DFT results

Formula	Symmetry	Case	Functional	Result
orthorhombic MoCoB2	No. 62	-	isotropic Eliashberg theory in PBEsol	Tc (isotropic Migdal–Eliashberg) 3.8 K
tetragonal Ta2W5	No. 139	spin-orbit: if heavy	Eliashberg theory (on r²SCAN's linear response, with PBEsol's spin-orbit correction)	Tc (isotropic Migdal–Eliashberg) 0.0 K; anisotropic Eliashberg Tc (r2SCAN, with any spin-orbit correction) 0.0 K; electron-phonon interaction constant λ 0.14; ω_log (r2SCAN, with any SOC correction) 18.1 meV; linear specific heat coefficient γel (r2SCAN, incl. any SOC correction) 5.77 mJ/(mol K²); λ⟨ω²⟩ (r2SCAN, with any SOC correction) 55 meV²
tetragonal Zr2CdTl	No. 123	spin-orbit: if heavy	Eliashberg theory (on r²SCAN's linear response, with PBEsol's spin-orbit correction)	Tc (isotropic Migdal–Eliashberg) 0.0 K; anisotropic Eliashberg Tc (r2SCAN, with any spin-orbit correction) 0.0 K; electron-phonon interaction constant λ 0.33; ω_log (r2SCAN, with any SOC correction) 13.5 meV; linear specific heat coefficient γel (r2SCAN, incl. any SOC correction) 8.79 mJ/(mol K²); λ⟨ω²⟩ (r2SCAN, with any SOC correction) 85 meV²
cubic Zr3GaC4	No. 221	-	isotropic Eliashberg theory in PBEsol	Tc (isotropic Migdal–Eliashberg) 2.9 K